First-principles data

Formula; Symmetry; System; Functional; Remark; Result; observed
ordered Hf₀.₅Zr₀.₅N; P4/nmm; ε_biax = -2% in the (001) plane; SevenNet-0 (machine-learned potential); -; "energy difference ΔE with respect to the unstrained lattice 13.10 meV per atom; mean in-plane stress (negative in compression) -8.910 GPa"; -
ordered GaP₀.₅As₀.₅; P3m1; pressurized to 4.5 GPa; PBE+D3(BJ); -; lowest zone-center optical phonon frequency (negative if imaginary) 59.47 cm^-1; -
TiTaCSi; R3m; -; SevenNet-l3i5 (machine-learned potential); without LO-TO splitting; maximum zone-center phonon frequency (no LO-TO splitting) 577 cm^-1; -
A15 vanadium-gallium; Pm3̄n; pressurized to 16 GPa; DFT (PBE); -; DOS at EF 2.010 states/eV per atom; -
Ti₂HfVSi₈; C222; -; PET-MAD-S 1.6 (machine-learned potential); -; bulk modulus B0 136 GPa; -
Cu₂O (red copper oxide); Pn3̄m; -; rSCAN; -; computed minimum direct energy gap 0.765 eV; band gap = 2.1 eV (direct)
In₂GaAl₄Sb₇; Imm2; -; DFT (PBE); doubtful: the gap is so narrow that the bands may be inverted; hole conductivity effective mass (directional harmonic mean) 0.220 mₑ; -
AlGaZnO₄; R3m; -; DFT (PBE); -; volume per atom 11 Å³ per atom; -
Fe₄Hf₄Ge₇; I4/mmm; -; DFT (PBE); -; net spin moment 0.1 μB/atom; -
NbW₂; I4/mmm; -; PET-OMat-S (machine-learned potential); -; volume per atom 17 Å³ per atom; -
SbFeSe₃; R3; uniaxial [112̄0] strain of -1.6%; DFT (PBEsol); -; "lattice constant a 6.751 angstrom; c 16.94 angstrom; theoretical density 6.258 g/cm3; ⟨dNN⟩ 2.476 angstrom; shortest Se–neighbor distance in the first coordination shell 2.402 angstrom; distance from Se to its farthest first-shell neighbor 2.862 angstrom"; -
In2GaPAs2; Cm; +2% biaxial strain in the (001) plane, other dimensions held; r2SCAN+D4; -; "energy difference ΔE with respect to the unstrained lattice 9.488 meV per atom; mean in-plane stress (negative in compression) 2.877 GPa"; -
BaSrZrGeO₆; F4̄3m; -; MACE-MPA-0 (machine-learned potential); -; ΔHf -2.9 eV atom⁻¹; -
IrAl; P6₃/mmc; -; DFT (PBE); -; volume per atom 16 Å³ per atom; -
YGe2SbTe5; P3m1; P3m1 order with 30% unlike pairs; SevenNet-0 (machine-learned potential); doubtful: it includes the strain energy of another functional's geometry; energy difference ΔE with respect to the P3m1 arrangement having 20% dissimilar-atom pairs 6.105 meV per atom; -
IrCo3; P-6m2; -; WC; -; "electronic DOS in a window of about ±0.2 eV centered on the Fermi energy 1.273 states/eV per atom; ⟨vF⟩ 2.605 10⁵ m/s; near-EF spin polarization 1.31 %; largest on-site spin moment 1.695 Bohr magnetons"; -